{"formula": "α-cristobalite SiO2(101) surface with 4.9 single silanol groups per nm²", "case": "band of the O-H stretch of OH bonded to Hf (the 2nd highest in wavenumber of 3 such; one mode per cell) at the reacting site before the step Hf-O-H* + InMe3 → Hf-O-InMe2* + CH4 (earlier: HfCl4 binds at O-H and loses Cl as HCl, then H2O replaces the grafted group's Cl with OH, releasing HCl (three times)), 1.6 nm² cell", "xc": "PBEsol", "remark": "such values missed their lab check in r2SCAN+rVV10", "harmonic vibrational frequency [cm-1]": 3752}
{"formula": "bare Ru(0001)", "case": "band of the umbrella of CH3 bonded to Al and Ru (one mode per cell) at the reacting site after the step AlMe3 → AlMe2* + Me*, 1.0 nm² cell", "xc": "rev-vdW-DF2", "remark": "such values missed their lab check in r2SCAN+rVV10; the product may have lower forms", "harmonic vibrational frequency [cm-1]": 1172}
{"formula": "α-quartz germanium dioxide", "sg": "P3_121", "case": "(H_i–H_i) defect complex, charge 0, C2 symmetry, local vibrational mode: the 2nd highest of 5, a rattling of H2 mixed with its rotation, which is far from harmonic, in a phonon gap", "xc": "HSE06 at r²SCAN's lattice", "remark": "its lab check passed, but had no case like this", "harmonic frequency [cm-1]": 781}
{"formula": "hydroxylated α-Al2O3(0001) with a bridging OH density of 15.3 nm⁻²", "case": "band of the antisymmetric C-H stretch of CH3 bonded to Si (the higher in wavenumber of 2 such; 2 modes per cell) at the reacting site after the step O-H* + O-SiMe2(NMe2)* → (O)2SiMe2* + HNMe2 (earlier: SiMe2(NMe2)2 binds at O-H and loses NMe2 as HNMe2), 1.4 nm² cell", "xc": "PBEsol", "remark": "such values missed their lab check in r2SCAN+rVV10; the product may have lower forms", "intensity-weighted band center in the harmonic approximation [cm-1]": 3072}
{"formula": "4H-silicon carbide", "case": "(S_C–Si_C) defect complex, 4H polytype, charge +2, C1 symmetry, local vibrational mode: the 3rd highest of 3, mainly a stretch of Si-Si, in a phonon gap", "xc": "RPBE at r²SCAN's lattice", "remark": "its lab check passed, but had no case like this", "harmonic frequency [cm-1]": 638}
{"formula": "OH/NH-terminated β-Si3N4(0001) (6.0 OH nm⁻², 6.0 NH nm⁻²)", "case": "band of the O-H stretch of hydrogen-bonded OH bonded to Si (2 modes per cell) at the reacting site before the step O-H* + SiMe3(NMe2) → O-SiMe3* + HNMe2, 1.5 nm² cell", "xc": "r²SCAN+rVV10", "remark": "such values missed their lab check in r2SCAN+rVV10", "intensity-weighted band center in the harmonic approximation [cm-1]": 3613, "harmonic frequency of the deuterated isotopologue (D replacing H) [cm-1]": 2629}
{"formula": "amorphous HfO2 with 6.7 OH per nm²", "case": "band of the O-H stretch of OH bonded to two Hf (2 modes per cell) at the reacting site after the step O-H* + O-HfCl3* → (O)2HfCl2* + HCl (earlier: HfCl4 binds at O-H and loses Cl as HCl), 1.2 nm² cell", "xc": "r²SCAN+rVV10", "remark": "such values missed their lab check in r2SCAN+rVV10; one small patch, and a learned potential made the glass; the product may have lower forms", "intensity-weighted band center in the harmonic approximation [cm-1]": 3783, "0→1 transition wavenumber (Morse oscillator estimate) [cm-1]": 3597, "harmonic frequency of the deuterated isotopologue (D replacing H) [cm-1]": 2753}
{"formula": "monoclinic IGZO", "sg": "P2/m", "case": "(N_O–V_In) defect complex, Ga and Zn ordered in rows, charge +1, C1 symmetry, local vibrational mode: the highest of 3 found about its light atoms", "xc": "RPBE at r²SCAN's lattice", "remark": "its lab check passed, but had no case like this; the defect has a further local mode, which wasn't calculated", "harmonic frequency [cm-1]": 970}
{"formula": "bare Si(001)-2×1", "case": "band of the Ge-B stretch of BH2 bonded to two Ge (the lower in wavenumber of 2 such; one mode per cell) at the reacting site after the step BH3(g) → BH2* + H* (at the two atoms of one dimer (bare Ge and bare Ge)), 2.4 nm² cell", "xc": "r²SCAN+rVV10", "remark": "the product may have lower forms", "harmonic vibrational frequency [cm-1]": 331, "harmonic frequency of the deuterated isotopologue (D replacing H) [cm-1]": 308}
{"formula": "gallium nitride", "case": "(S_N–V_Ga) defect complex, charge -2, Cs symmetry, local vibrational mode: the highest of 4, mainly a stretch of Ga-S, in a phonon gap", "xc": "PBEsol at r²SCAN's lattice", "remark": "its lab check passed, but had no case like this", "harmonic frequency [cm-1]": 386}
{"formula": "Ge(100)-(2×1), with one SH and one H on each dimer, and every SH on the same side of the row", "case": "band of the bend of SH bonded to Ge (mixed with the rock of CH3 bonded to Si; one mode per cell) at the reacting site after the step S-H* + SiMe3(NMe2) → S-SiMe3* + HNMe2, 1.3 nm² cell", "xc": "rev-vdW-DF2", "remark": "the product may have lower forms", "harmonic vibrational frequency [cm-1]": 742}